LAK gives Al3GaO6 (R32) (remark: doubtful: it includes the strain energy of another functional's geometry) a total-energy difference E − E(ordered R3) of 1.377 meV atom⁻¹.

r²SCAN gives Co₃Ir₂Si₁₀ (R-3m, rhombohedral) (ε_biax = -0.8% in the (010) plane) an atomic volume of 13.4 Å³/atom.

PBEsol gives LiAgSe (F-43m, cubic) an atomic volume of 19.3 Å³/atom.

PET-OMat-S (machine-learned potential) predicts that C (Fd-3m) (-1.5% biaxial strain in the (001) plane, other dimensions held) has a ΔE vs. the undeformed cell of 9.624 meV atom⁻¹ and a mean in-plane normal stress in the tension-positive convention of -18.35 GPa.

PBEsol gives Pb₄SnSe₅ (I4/mmm, tetragonal) (+3% biaxial strain in (001), no Poisson relaxation) a ΔE vs. the undeformed cell of 20.50 meV atom⁻¹ and a mean in-plane normal stress in the tension-positive convention of 3.624 GPa.

LDA gives ZrAlB₄ (Pmmm, orthorhombic) (ε_biax = +2% in the (001) plane) an atomic volume of 9.3 Å³/atom.

PBE gives tetragonal YOCl (P4/nmm) (+3% biaxial strain in the (110) plane) a ΔE vs. the undeformed cell of 11.30 meV atom⁻¹ and a mean in-plane normal stress in the tension-positive convention of 3.356 GPa.

In the lab, BP (F-43m) shows a band gap of 2.1 eV. HSE06 gives c-BP a calculated electronic band gap of 1.97 eV.